{"formula": "PbGeCl6", "sg": "P312", "xc": "HSE06@PBE", "theoretical band gap [eV]": 3.03}
{"formula": "Cd3ZnS2Se2", "sg": "R3m", "case": "(11-20) surface, 8.2 Å film", "xc": "PBE+D3", "theoretical band gap [eV]": 1.90}
{"formula": "layered hexagonal aluminum nitride (11-20)", "case": "slab thickness = 8.3 Å", "xc": "HSE06 hybrid DFT", "theoretical band gap [eV]": 3.08, "measured": "bulk AlN (2H wurtzite, P63mc): band gap 6.3 eV (direct)"}
{"formula": "InGaSe2", "sg": "R3m", "xc": "revPBE+D3(BJ)", "theoretical band gap [eV]": 0.42}
{"formula": "LaBiS3 (11-20)", "sg": "P3m1", "case": "slab thickness = 4.6 Å", "xc": "HSE06@PBE", "theoretical band gap [eV]": 2.31}
{"formula": "Pb3S2Se", "sg": "P-3m1", "case": "(10-10) surface, 7.3 Å film", "xc": "HSE03", "theoretical band gap [eV]": 1.36}
{"formula": "ZnGa2S4", "sg": "R-3m", "case": "sheet, 1 layer", "xc": "HSEsol", "theoretical band gap [eV]": 2.23}
{"formula": "ScIn2GaN4", "sg": "R-3m", "xc": "DFT-LDA", "theoretical band gap [eV]": 0.98}